DFT results

La-Ir-Cu compound La₂Ir₂Cu in No. 71
functional: HSE03
density of states within about 0.2 eV of the Fermi energy: 0.495 states/eV per atom